Computed values

formula & symmetry & system & functional & remark & result \\
\hline
CH2CCH2 adsorbed on Co(0001) & - & - & r2SCAN+rVV10//rev-vdW-DF2 & the same calculation in rev-vdW-DF2 missed its lab check; the program warned about an electronic state & E$_{ads}$ (negative if bound) -1.82 eV; formation energy referenced to gas-phase CH$_4$ and H$_2$ 3.38 eV \\
non-crystalline Si$_3$N$_4$ with 4.3 surface NH$_2$ and 4.3 surface NH per square nanometer & - & reaction N-H* + SiMe2(C2H4CF3)(NMe2) → N-SiMe2(C2H4CF3)* + HNMe2 (SiMe2(C2H4CF3)(NMe2) = (dimethylamino)dimethyl(3,3,3-trifluoropropyl)silane), 1.16 nm² supercell, gas pressure 10 Pa & transition-state theory on r2SCAN+rVV10 & this method missed its lab check on sticking probabilities; its edge-sharing tetrahedra may be unusually reactive; one patch of a glass that a learned potential made; the slab has a lower form & Arrhenius activation energy E$_a$ with the adsorbed state as initial state, T = 250 °C 1.39 eV; log10 of the attempt frequency for reaction from the adsorbed state in s⁻¹ at 250 °C 11.0; common logarithm of the forward reaction rate coefficient (per second, from the adsorbed state) at 250 °C -2.4; log10 of the backward rate constant (s⁻¹) at 250 °C -3.5; log10 of the reaction probability per surface collision at 250 °C -13.6 \\
a Si dangling bond (backed by three Si) with added H near the interface of Al2O3 on Si(001) & - & 0.6 Å into the Si from interface 2, the lower (001) face of Si against Al2O3 & r2SCAN & one site in one model; this method missed its lab check & Si-H bond length, charge state 0 1.495 Å; harmonic Si-H bond-stretching frequency, q = 0 2138 1/cm; fundamental Si-H stretch frequency (anharmonic), charge state 0 2065 1/cm; harmonic Si-D bond-stretching wavenumber, charge state q = 0 1538 1/cm; anharmonic Si-D stretching frequency, charge state 0 1500 1/cm \\
CH$_3$O adlayer on the Si-terminated C54 TiSi$_2$(111) surface & - & lateral cell area: 1.36 nm² & rev-vdW-DF2 & the surface itself rearranges; may be far too high, as forms that rebuild the surface were set aside & Φ(θ = 11.7 nm⁻²) 2.70 eV; layer-averaged Bader charge of the adsorbates at a surface density of 11.7 nm⁻² -0.83 e \\
H/Si(001)-(2×1) with rebonded SB-type steps & - & reaction PH3(g) + H* → PH2* + H2(g) (exchange with a surface group; the two bonds swap partners) at a surface Si atom that is rebonded to a step, lateral cell area of 4.73 nm² & HSE06-D3(BJ)//r2SCAN+rVV10 & not checked against measurements & E$_{ads}$ of the unreacted molecule (negative = bound) -0.36 eV; energy of the separated products relative to the separated reactants -0.34 eV; energy of the adsorbed products relative to the separated reactants, before desorption -0.42 eV; product desorption energy 0.08 eV \\
indium gallium oxide (amorphous, 1 In per 1 Ga) & - & Ga atom (bonded to 5 O at 1.89 to 2.12 Å), quenched sample no. 2, free of defects & r2SCAN with semicore states & such values missed their lab check; a learned potential made the glass & ⁷¹Ga NMR quadrupolar coupling parameter C_Q -16.0 MHz \\
(101)-oriented α-cristobalite SiO$_2$ with a single-silanol surface concentration of 4.9 × 10¹⁴ cm⁻² & - & Br atom (in Br2H2HfN; bonded to Hf; one of 2 alike) of the adsorbed product of the step O-HfBr3* + NH3 → O-HfBr2(NH2)* + HBr (earlier: HfBr4 binds at O-H and loses Br as HBr), θ = 0.61 nm⁻² & PBEsol ΔSCF on r2SCAN+rVV10 geometries & not checked against measurements; the product may have lower forms & Br 3d5/2 CLS vs. Hf-bonded Br in gas-phase HfBr$_4$ -1.16 eV \\
aqueous cleavage of the Si-N bond of Si(NH2)2-NH in the ring Si(NH2)2NH(SiH2NH)2 (a cluster model of silicon nitride) by HF with H3O⁺ & - & explicit solvation by 3 extra waters, 1 molar etchant in preassociated form, associative channel & B3LYP-D4/C-PCM & this method missed its lab check; probably overstates the barrier, as another protonated group would leave first; another path, with a much lower barrier, may be taken instead; ωB97M-V's Si-N barriers are far below those from measured etch rates & rise in G at 25 °C evaluated between the same two points as the ωB97M-V barrier 22.1 kJ/mol \\
gaseous GeCpCl3⁻ & - & doublet, anion of: trichloro(cyclopentadienyl)germane & ωB97X-D3(BJ) & - & Hirshfeld partial charge on germanium 0.27 e; sum of Hirshfeld atomic charges over the C5H5 ligand -0.32 e; minimum Hirshfeld charge on a single Cl atom -0.37 e; highest net charge on an individual chlorine atom from Hirshfeld population analysis -0.27 e; Ge Hirshfeld spin population 0.43; Hirshfeld spin population ρ$_s$(Cp) 0.08 \\
the gas-phase reaction [Be(NH2)2]2 → 2 Be(NH2)2 & - & - & a collision-limit estimate on ωB97M-V//PBE0-D3(BJ) & not checked against measurements & maximum possible log10 k∞ at 200 °C, k∞ in s⁻¹ -3.2; maximum possible log10 k∞ at 300 °C, k∞ in s⁻¹ 0.6; maximum possible log10 k∞ at 400 °C, k∞ in s⁻¹ 3.3 \\
entrance-channel complex of the gas-phase Ga(CH$_3$)$_3$ + HCOOH → Ga(HCOO)(CH$_3$)$_2$ + CH$_4$ protolysis & - & singlet state & ωB97X-D3(BJ) & - & S$_{rel}$ (298 K, 1 bar, separated reactants as zero) -157.8 J/(mol K); sum of Hirshfeld charges on the atoms of the first reactant -0.16 e \\
amorphous Al$_2$O$_3$ with 7.2×10¹⁴ OH/cm² & - & dicarbonyl(methylcyclopentadienyl)(nitrosyl)molybdenum adsorbed on a full inhibitor layer of bis(dimethylamino)dimethylsilane (bound by SiMe2(NMe2)2 + H* → SiC4H12N* + C2H7N; 1.8 per nm²), less one molecule per cell,, slab cell with a surface area of 1.11 nm² & r2SCAN+rVV10 & not checked against measurements; one patch of a glass that a learned potential made; the slab has a lower form & E$_{ads}$ of the molecule (negative = bound) -1.07 eV \\
the gas-phase reaction Ga(CF3)3 → Ga(CF3)2 + CF3 & - & - & a collision-limit estimate on ωB97M-V//PBE0-D3(BJ) & not checked against measurements & maximum possible log10 k∞ at 200 °C, k∞ in s⁻¹ -12.2; maximum possible log10 k∞ at 300 °C, k∞ in s⁻¹ -6.6; maximum possible log10 k∞ at 400 °C, k∞ in s⁻¹ -2.7 \\
the gas-phase silylation AlF3 + SiHCl3 → Al(SiCl3)F2 + HF & - & - & transition-state theory with Eckart tunneling on ωB97M-V//ωB97X-D3(BJ) & not checked against measurements & log10 P$_{rxn}$ (per collision, T = 100 °C, high-pressure limit) -28.4; log10 P$_{rxn}$ (per collision, T = 200 °C, high-pressure limit) -23.4; log10 P$_{rxn}$ (per collision, T = 300 °C, high-pressure limit) -20.1; log10 P$_{rxn}$ (per collision, T = 400 °C, high-pressure limit) -17.8 \\
CHC on N-precovered Ru(0001) (3.9 N/nm²) & - & lateral cell area: 1.02 nm² & rev-vdW-DF2 & the layer rearranges into a higher form than its reference, and a lower one may exist; the search may have missed a lower arrangement of the layer & shortest adsorbate-to-substrate C–Ru bond distance 1.98 Å; C-C bond length of the adsorbed species 1.38 Å; d_C–H of the adsorbed species 1.09 Å \\
reaction SbClBr$_2$(g) + e⁻ → SbBr$_2$(g) + Cl⁻(g) & - & - & r2SCAN-D4//ωB97X-D3(BJ) & not checked against measurements & thermochemical onset at 0 K -0.26 eV \\
SiH(NMe2)3 adsorbed on bare amorphous InGaZnO4 & - & coverage 0.86 per nm², reacted: split into SiC6H18N3 (on O and Zn) and H (on Ga), 1 Si-H bond opened & RPBE-D3//r2SCAN+rVV10 & not checked against measurements; one small patch, and a learned potential made the glass; other products may be lower & reaction energy for chemisorption from the gas, with reaction at the surface (negative = exothermic) -2.78 eV \\
elementary step CH$_2$C(O)CHC(C)O* + O* → CH$_2$C(O)CC(C)O* + OH* on Mo(321) & - & - & rev-vdW-DF2 & not checked against measurements & surface reaction energy ΔE, each adsorbate in its own cell 0.74 eV \\
breakdown of Al(CH₃)Cl₂ already adsorbed on Al-terminated θ-CuAl₂(001) into co-products AlCl₂* and CH₃* & - & - & r2SCAN+rVV10//rev-vdW-DF2 & this method puts whole depositions too far uphill & surface reaction energy ΔE, each adsorbate in its own cell 0.20 eV \\
Mo-substitutional Si in freestanding ML MoSi$_2$N$_4$ & - & - & HSE06 & the spin is unsure; may be a broken-symmetry spin state; such sites, shapes and spins missed their lab check & μ$_{spin}$, net, at charge +1 1 μB; μ$_{spin}$, net, at charge 0 0.0 μB \\
3C-SiC & F$\bar{4}$3m & boron incorporated on the carbon sublattice, 3C polytype, +1 charge state, S = 1, approximately C_3v symmetry & r2SCAN on HSE06 geometries & such values missed their lab check; the ground state is unsure; not corrected for spin contamination & electron spin dipole-dipole part of the fine-structure parameter D 2763 MHz; magnitude of the transverse zero-field splitting from dipolar spin-spin coupling alone 0.00 MHz \\
MgO & Fm$\bar{3}$m & sheared along [1$\bar{1}$0] on (111), cell otherwise free to relax & RPBE & past the first instability in r2SCAN & τ$_{true}$(γ = 17.5%) 12.5 GPa; τ$_{true}$(γ = 21%) 13.5 GPa; τ$_{true}$(γ = 24.5%) 13.8 GPa; τ$_{true}$(γ = 28%) 13.7 GPa; τ$_{true}$(γ = 31.5%) 13.1 GPa \\
TiReSi & P$\bar{6}$2m & at the r2SCAN equilibrium geometry & PBEsol & - & (ρ₀λ)_a, constant mean free path 61.8 ×10⁻¹⁶ Ω m²; (ρ₀λ)_c, constant mean free path 19.4 ×10⁻¹⁶ Ω m²; resistivity times electron mean free path (same λ for all states, from the directional mean of the conductivity) 35.8 ×10⁻¹⁶ Ω m² \\
fluorinated wz-ZnO(10$\bar{1}$0), 11.9 F nm⁻² & - & etch step *ZnF2 + HF(g) → *ZnF2-F + H (on 1 O) (HF splitting its H-F bond), A = 1.34 nm² per surface cell & HSE06-D3(BJ)//r2SCAN+rVV10 & not checked against measurements; the surface is metastable, as it has a lower form & adsorption energy E$_{ads}$ prior to reaction, with negative values for exothermic adsorption -0.43 eV; ΔE$_{rxn}$ (separated reactants → product) -0.80 eV \\